Q: What does PBEsol give for ordered HfGe0.5Si0.5O4 in C2/m?
A: The mean electron mass is 0.40 m_e.

Task: estimate the PBEsol result for Sr3Ca5N4Se in Cm (remark: doubtful: the gap is so narrow that the bands may be inverted).
Answer: mean electron mass 1.20 m_e

Q: What does HSE06 give for InGa2BAs3P in Cm?
A: The mean electron mass is 0.12 m_e.

Q: What does r2SCAN+D3(BJ)-ATM give for Zn3Al3SbAs2Se3 in Cm?
A: The mean electron mass is 0.15 m_e.

Q: What does r2SCAN give for CaAgInSe3 in Cm?
A: The mean electron mass is 0.19 m_e.

Task: estimate the PBEsol result for MgZnGeO4 in Imma.
Answer: mean electron mass 0.27 m_e

Q: What does r2SCAN give for BaSrNb4O12 in P2/m?
A: The mean electron mass is 0.87 m_e.

Task: estimate the HLE16 result for Rb2LuInI6 in Fm-3m.
Answer: mean electron mass 0.54 m_e